First-principles data

Experiment gives Rh2FeSn (I4/mmm) a = 4.15, c = 6.912 Å (tetragonally distorted Heusler, 293 K). With rVV10, we obtain for tetragonal Heusler Rh2FeSn a unit-cell edge length a of 4.176 Å and a unit-cell parameter c of 7.143 Å.

Experimentally, PtSb2 (Pa-3) has a = 6.43 Å (300 K). Calculations on pyrite-type PtSb2 in Pa-3 with DFT-PBE yield a unit-cell edge length a of 6.553 Å.

Calculations on chromium(III) oxide chloride in #59 with vdW-DF-cx yield a shear modulus of a randomly oriented polycrystal of 25.8 GPa, an isotropic Young's modulus of 62.2 GPa, an aggregate Poisson's ratio of 0.208, an elastic stiffness constant C11 of 139 GPa, an elastic stiffness constant C12 of 23.2 GPa and an elastic stiffness constant C13 of 8.4 GPa.

Calculations on chalcopyrite zinc germanium diphosphide in #122 with r2SCAN+D3 (remark: the highest polar mode's) yield a TO phonon frequency at Γ of 402 1/cm.